[HSE06] trigonal AuBiPb (space group P3m1), on the lattice of AuSnBi (remark: without LO-TO splitting): highest zone-center phonon frequency = 126 cm-1
[PBEsol] orthorhombic MoN4W3 (space group Amm2) (remark: without LO-TO splitting): highest zone-center phonon frequency = 586 cm-1
[PET-OMat-S (machine-learned potential)] rhombohedral GaHf2Mn3 (space group R-3m), -0.5% biaxial strain in the (0001) plane (remark: without LO-TO splitting): highest zone-center phonon frequency = 337 cm-1
[PET-OMat-S+D3(BJ) (machine-learned potential)] tetragonal Cd3Mg2SeTe4 (space group I-4m2) (remark: without LO-TO splitting): highest zone-center phonon frequency = 276 cm-1
[BEEF-vdW] trigonal Mo2STe3 (space group P-3m1), -2% biaxial strain in the (0001) plane (remark: without LO-TO splitting): highest zone-center phonon frequency = 396 cm-1
[HSE06+D3(BJ)] HgP2 (space group P63/mmc) (remark: without LO-TO splitting): highest zone-center phonon frequency = 560 cm-1
[r2SCAN] hexagonal tungsten monocarbide, +0.8% uniaxial strain along [0001] (remark: without LO-TO splitting): highest zone-center phonon frequency = 611 cm-1
[PET-MAD-S 1.6 (machine-learned potential)] monoclinic ClInS2Sr (space group C2/m) (remark: without LO-TO splitting): highest zone-center phonon frequency = 314 cm-1